With WC, we obtain for the (11-20) surface of Tl (P63/mmc) (5.2 Å film) (remark: doubtful: it includes the strain energy of another functional's geometry) a surface energy per unit area of 0.41 J m⁻². When Tl (phase not stated) is measured, the mean surface energy is 0.562 J/m² (545 K, in vacuum or argon).
With PBEsol, we obtain for a thin (010)-oriented layer of NbV (≈14-Å-thick layer, film plane {110} in the underlying cubic frame, outermost V exchanged for Ti) a WF of 4.65 eV.
Calculations on monoclinic Al<sub>6</sub>P<sub>2</sub>Sb<sub>3</sub>As (Cm) with PBE yield a ΔE<sub>f</sub> of -0.33 eV per atom.
Calculations on B substituting for Si (site 1 of 3) in Ge3Si3N8 (Pm) (1 in 6) with PBEsol (remark: doubtful) yield a net spin magnetic moment per cell of 0.111 μ_B and a maximum site-projected spin moment of 0.113 μ_B.
Calculations on a (100) slab of orthorhombic ordered Si<sub>0.5</sub>Ge<sub>0.5</sub> (Iba2) (H-terminated 10.2 Å slab) with PBE yield an ionization potential of 4.15 eV.
Calculations on BaCa2PbO (P4/mmm) with MACE-MPA-0 (machine-learned potential) (remark: doubtful: the cell and its end members may not have kept one structure) yield an energy of mixing ΔE<sub>mix</sub> (reference states: Ba<sub>3</sub>PbO and Ca<sub>3</sub>PbO, both in space group Pm-3m) of 73.77 meV atom⁻¹.
With HSE06, we obtain for a (001) slab of monoclinic RuPdSi<sub>2</sub> (P2<sub>1</sub>) (9.4 Å thick) a calculated energy gap of 0.00 eV.
Calculations on trigonal ordered W<sub>0.5</sub>Mo<sub>0.5</sub>S<sub>0.5</sub>Te<sub>1.5</sub> (P3m1) with rVV10 yield a unit cell dimension a of 3.499 angstrom and a cell length c of 13.78 angstrom.
With PBE, we obtain for K2MgZnF6 (Fm-3m) a ΔE<sub>f</sub> of -2.92 eV per atom.
Calculations on a (11-20) slab of rhombohedral AuAgAl (R3m) (7.4 Å thick) with MACE-MPA-0 (machine-learned potential) yield a surface energy per unit area of 0.85 J m⁻².
With PBEsol, we obtain for neutral Y on the Sc site in monoclinic Y<sub>2</sub>Sc<sub>2</sub>InN<sub>5</sub> (C2/m) (30 atoms/cell) an average outward movement of the atoms coordinating the defect site of 0.068 angstrom and a greatest distance moved by any host atom of 0.080 angstrom.
With PBE+D3(BJ), we obtain for a nanosheet of monoclinic ordered W<sub>0.25</sub>Mo<sub>0.75</sub>S<sub>2</sub> (Cm) (layer number N = 1) a conduction band minimum below the vacuum level of 4.10 eV.
With LDA, we obtain for I substituting for Te in NbWS3Te (P3m1) (under +0.8% of biaxial strain in the (0001) plane (on the ordered crystal's own axes), 1 in 4) (remark: doubtful: it includes the strain energy of another functional's geometry) a ΔE<sub>sub</sub> of -0.19 eV.
With PBE, we obtain for a nanosheet of HfNb<sub>3</sub>S<sub>8</sub> (remark: doubtful) an average DOS within approximately ±0.4 eV of the Fermi level of 0.621 states/eV per atom.
Calculations on a (11-20) slab of hexagonal AgCuGa<sub>2</sub>O<sub>4</sub> (P-6m2) (6.0 Å thick) with PBEsol yield a conduction band minimum below the vacuum level of 4.36 eV.
With optB88-vdW, we obtain for a substitutional Ta impurity at the Ti site in 1T-TiS<sub>2</sub> (1-in-9 replacement) (remark: doubtful: it includes the strain energy of another functional's geometry) a ΔE<sub>sub</sub> of 0.72 eV.
With PBE, we obtain for trigonal IrPt<sub>3</sub>Al<sub>6</sub> (P3m1) an average DOS within approximately ±0.4 eV of the Fermi level of 0.257 states/eV per atom.
With MACE-MPA-0 (machine-learned potential), we obtain for In3GaSb3P (Pm) a ΔE<sub>f</sub> of -0.13 eV per atom.
With PBEsol, we obtain for Sc2AlB5N8 (Cm) a ΔE<sub>f</sub> of -1.08 eV per atom.
With PET-MAD-S 1.6 (machine-learned potential), we obtain for a (110) slab of tetragonal Cs<sub>2</sub>RbI<sub>3</sub> (I4/mmm) (15.1 Å thick) a surface energy per unit area of 0.10 J m⁻².
Calculations on a (110) slab of chalcopyrite CuInS<sub>2</sub> (I-42d) (3.9 Å thick) with PBE yield an ionization potential of 5.41 eV. In the lab, CuInS2 (I-42d) shows an ionisation energy of 5.05 eV.
With PBE+D3(BJ), we obtain for a nanosheet of rhombohedral Bi<sub>2</sub>Te<sub>3</sub> (R-3m) (layer number N = 1) a conduction band minimum below the vacuum level of 4.29 eV. Experiment gives Bi2Te3 (R-3m) an electron affinity of 5.2 eV.
With MACE-MPA-0 (machine-learned potential), we obtain for cubic Ag2O (Pn-3m) a longitudinal sound speed in the polycrystalline material of 3.098 km s⁻¹, a transverse acoustic velocity v<sub>T</sub> in polycrystalline form of 0.718 km s⁻¹ and a Debye characteristic temperature from elastic data of 91.74 K. Experiment gives it a Debye temperature of 90 K.
Calculations on a (11-20) slab of EuGe2-type CaSi<sub>2</sub> (P-3m1) (11.6 Å thick) with PBEsol yield a WF of 3.96 eV.
With r2SCAN, we obtain for a substitutional Cd impurity at the In site in ZB InP (1-in-16 replacement) (remark: doubtful) a ΔE<sub>sub</sub> of 1.14 eV.
With WC, we obtain for a (11-20) slab of trigonal ordered Hg<sub>0.5</sub>Zn<sub>0.5</sub>S<sub>0.5</sub>Se<sub>0.5</sub> (P3m1) (8.1 Å thick) an ionization potential of 5.86 eV.
With r2SCAN, we obtain for a (001) slab of δ′-Ti<sub>2</sub>N (I4<sub>1</sub>/amd) (4.4 Å thick) (remark: doubtful: it includes the strain energy of another functional's geometry) a surface energy per unit area of 1.83 J m⁻².
With rev-vdW-DF2, we obtain for neutral Mo on the Te site in trigonal ordered MoS<sub>1.5</sub>Te<sub>0.5</sub> (P3m1) (24 atoms/cell) (remark: doubtful) a net spin magnetic moment per cell of 1.995 μ_B.
Calculations on a (110) slab of monoclinic ordered Hf<sub>0.5</sub>Ti<sub>0.5</sub>Si (P2<sub>1</sub>/m) (15.1 Å thick) with r2SCAN yield an average DOS within approximately ±0.2 eV of the Fermi level of 0.521 states/eV per atom.
With revPBE, we obtain for the (11-20) surface of GeSi3C3Sn (P3m1) (5.0 Å film) (remark: doubtful) an average DOS within approximately ±0.2 eV of the Fermi level of 0.268 states/eV per atom.
With LDA, we obtain for a sheet of Mo2V2Se3Te5 (Pm) (1 layer) an average DOS within approximately ±0.2 eV of the Fermi level of 0.506 states/eV per atom.
Calculations on a (010) slab of orthorhombic TiGeSi (Imm2) (8.7 Å thick) with vdW-DF-C09 yield an average DOS within approximately ±0.2 eV of the Fermi level of 0.438 states/eV per atom.